Formula & System & Theory & Remark & Rigid-band blue shift of the absorption edge of the undoped host at the same electron density [eV] & Optical effective mass m*_opt from rigidly filling the undoped host's conduction band with as many electrons [m₀] & Unscreened plasma energy of the undoped host in the rigid-band approximation at the same electron concentration [eV] \\
\hline
In2O3 (cubic, Ia-3) with a substitutional Mo content of 4.8×10²⁰/cm³ (1.56% of In lattice sites) & uncharged dopants in a regular array, each next to 6 oxygen atoms, r2SCAN lattice as before doping, point symmetry -3 at the dopant, SOC ignored & TASK on r2SCAN geometries & the same calculation in HSE06 missed its lab check; another form is close in energy, and other methods may prefer it; dopant states pin the Fermi level, so the carrier count is an estimate & 0.174 & 0.267 & 0.471 \\
Zr_Mg-doped MgZnO2 (Pmc2_1, 3.12% of Mg sites, 6.6×10^20 cm^-3) & ordered alloy, periodic dopants in charge state q = 0, undoped lattice parameters from r2SCAN, w/o SOC & TASK on r2SCAN geometries & the same calculation in HSE06 missed its lab check & 1.032 & 0.515 & 1.88 \\
heavily cerium-doped ZnO (P63mc, 2.78% of the zinc replaced, 1.2×10²¹ dopant atoms/cm³) & periodic neutral doping, host r2SCAN lattice, single mirror plane at the site, without spin-orbit coupling & DFT (r2SCAN) & the same calculation in HSE06 missed its lab check; another form is close in energy, and other methods may prefer it & 1.353 & 0.470 & 1.86 \\